Li2NiCl5 (space group Cmcm) by r2SCAN+U+rVV10 → electron mass (along c) 0.76 m_e, electron mass (along b) 2.1 m_e, electron mass (along a) 11 m_e
SnSrF6 (space group R-3, rhombohedral) by DFT-r2SCAN → electron mass (in the ab plane) 0.74 m_e, electron mass (along c) 0.73 m_e
AgErS2 (space group I41md, tetragonal) by DFT-r2SCAN → electron mass (in the ab plane) 0.34 m_e, electron mass (along c) 0.23 m_e
Mn2Ag5F12 (space group C2/m, monoclinic) by r2SCAN+U → electron mass (along b) 1.3 m_e, electron mass (at 4° from a) 16 m_e
NpPb2Tl2O6 (space group C2/m, monoclinic) by DFT-r2SCAN → electron mass (normal to the ab plane) 0.94 m_e, electron mass (along a) 1.2 m_e, electron mass (along b) 1.7 m_e
HgTl2F4 (space group Cmmm, orthorhombic) by DFT-r2SCAN → electron mass (along b) 0.53 m_e, electron mass (along a) 0.63 m_e, electron mass (along c) 0.73 m_e
CsHgScBr6 (space group P312) by r2SCAN+rVV10 → electron mass (in the ab plane) 0.79 m_e, electron mass (along c) 3.6 m_e
C16H12Ca3N2O16 (space group P-1, triclinic) by r2SCAN+rVV10 → electron mass (along a) 2.4 m_e, electron mass (at 9° from c) 13 m_e